Simulation summary

compound & space group & system & theory & remark & result & expt. \\
\hline
orthorhombic HfTa$_{2}$C$_{3}$(001) slab & Immm & 19.2 Å thick layer & DFT (r2SCAN) & - & density of electronic states g(E) within roughly 0.2 eV on either side of the Fermi level 0.258 states/eV per atom & - \\
rhombohedral Sc$_{2}$F$_{3}$Br$_{3}$ & R3 & two-dimensional structure, layer number N = 1 & PBE0+D3(BJ) & doubtful & electron affinity 2.04 eV & - \\
rhombohedral ZrTaC$_{2}$(11-20) slab & R-3m & 9.6 Å thick layer & DFT (PBEsol) & - & surface formation energy 3.62 J/m^2 & - \\
rutile tin(IV) oxide(100) slab & - & 11.9 Å thick layer & HSEsol & - & calculated minimum vertical band gap 3.075 eV & bulk SnO2 (P42/mnm): band gap = 3.6 eV (bulk) \\
orthorhombic ScZr$_{3}$Si$_{4}$ & Imm2 & - & DFT (PBE) & - & a 3.799 Å; lattice parameter b 7.500 Å; lattice parameter c 9.963 Å; mass density 5.042 g/cm^3; avg. NN distance r$_{NN}$ 2.599 Å; mean bond length at the Sc site for 7-fold coordination 2.801 Å & - \\
cubic PdAs$_{2}$ (palladium diarsenide) & Pa-3 & Va$_{\mathrm{Pd}}$ (q = 0) center, 24-atom host supercell & DFT (PBE) & - & density of electronic states g(E) within roughly 0.4 eV on either side of the Fermi level 0.442 states/eV per atom & - \\
WSe$_{2}$ (tungsten(IV) selenide) & - & W$_{\mathrm{Se}}$ (q = 0) center in a sheet, 36-atom host supercell & DFT (PBE) & - & largest on-site spin moment 1.103 μB & - \\
monoclinic MgZn$_{2}$O$_{3}$ & P2$_{1}$ & Va$_{\mathrm{O}}$ (q = 0) center (next to 4 Zn), 24-atom supercell, referenced to the pure elements & DFT (PBEsol) & doubtful: it includes the strain energy of another functional's geometry & defect formation enthalpy ΔH$_{f}$ 4.49 eV & - \\
chalcopyrite AgInSe2 & I-42d & (110) surface, 6.4 Å film & rev-vdW-DF2 & doubtful: it includes the strain energy of another functional's geometry & surface formation energy 0.40 J/m^2 & - \\
orthorhombic NiCu$_{3}$Al$_{4}$ & Pmmm & - & RPBE & - & density of electronic states g(E) within roughly 0.4 eV on either side of the Fermi level 0.212 states/eV per atom & - \\
cubic FeNi & Pm-3m & - & DFT (PBEsol) & doubtful: the cell and its end members may not have kept one structure & enthalpy of mixing ΔH$_{mix}$ with respect to pure Im-3m iron and Im-3m nickel 57.85 meV atom⁻¹ & - \\
trigonal ZnAl$_{2}$(10-10) slab & P-3m1 & 9.7 Å thick layer & PBE+D3 & doubtful: it includes the strain energy of another functional's geometry & surface formation energy 1.21 J/m^2 & - \\
rutile-type zinc(II) fluoride(110) slab & - & 6.8 Å thick layer & DFT (r2SCAN) & - & calculated minimum vertical band gap 4.005 eV & bulk ZnF2 (P42/mnm): band gap = 7.0 eV \\
monoclinic ordered Y$_{3}$Sc$_{0.5}$In$_{0.5}$N$_{4}$ & C2/m & Ba$_{\mathrm{Y}}$ center (site 2 of 3), 1 out of 12 & DFT (PBE) & - & a 22.53 Å; lattice parameter b 3.455 Å; lattice parameter c 6.005 Å; mean distance between the dopant and its 6 nearest neighbours 2.623 Å; volumetric strain based on volume per atom 2.933 % & - \\
trigonal CoCu$_{2}$(11-20) slab & P-3m1 & 6.2 Å thick layer & DFT (PBE) & - & magnetization M 0.56 Bohr magnetons per atom & - \\
monoclinic Ga$_{6}$AsSb$_{5}$ & Pm & Va$_{\mathrm{Sb}}$ (q = 0) center (site 4 of 5), 24-atom host supercell & DFT (PBEsol) & - & calculated energy separation between the highest filled and lowest empty states 0.000 eV & - \\
4H-stannic sulfide & - & two-dimensional structure, number of layers: 3 & HSE06@PBE & - & VBM depth below vacuum 7.20 eV & SnS2 (P-3m1): ionisation energy = 6.54 eV \\
monoclinic BaSnS$_{2}$(010) slab & P2$_{1}$/c & 6.2 Å thick layer & DFT (PBE) & - & electron affinity 1.94 eV & - \\
rhombohedral ordered In$_{0.5}$Al$_{0.5}$P$_{0.5}$Sb$_{0.5}$(11-20) slab & R3m & 8.4 Å thick layer & DFT (PBEsol) & - & avg. NN distance r$_{NN}$ 2.501 Å; z$_{max}$ − z$_{min}$ of the slab's atomic positions 7.693 Å; separation of the closest pair of atoms 2.357 Å & - \\
orthorhombic HfZrN(100) slab & Pmn2$_{1}$ & 4.9 Å thick layer & DFT (r2SCAN) & - & density of electronic states g(E) within roughly 0.2 eV on either side of the Fermi level 0.877 states/eV per atom & - \\
low quartz (silicon(IV) oxide) & - & (0001)-oriented surface, 9.1 Å thick layer & RPBE & - & VBM depth below vacuum 8.25 eV & SiO2 (amorphous): ionisation energy = 9.4 eV \\
Mg2SiGeO6 & R3 & - & GW (G₀W₀@PBE) & - & calculated band gap 7.65 eV & - \\
monoclinic ordered PtGe$_{0.5}$Si$_{0.5}$ & P2$_{1}$/m & - & DFT (PBE) & doubtful: it includes the strain energy of another functional's geometry & ΔH$_{f}$ -0.56 eV per atom & - \\
Pt$_3$SSe$_4$Te & Cm & substitutional iodine on the selenium site (site 1 of 4), site fraction 1/12 & rev-vdW-DF2 & - & density of electronic states g(E) within roughly 0.4 eV on either side of the Fermi level 0.334 states/eV per atom & - \\